According to rVV10, Gd_Bi in GeBi2Te4 [#166] (1 in 8) has a net spin moment of the cell of 7 μB and a largest spin moment on one atom of 6.957 μB.
According to DFT (PBEsol), S_N (next to 1 Al, 1 Ge and 2 Mg) in MgAl2GeN4 [#6] (1 in 16) has a net spin moment of the cell of 0.926 μB and a largest spin moment on one atom of 0.121 μB.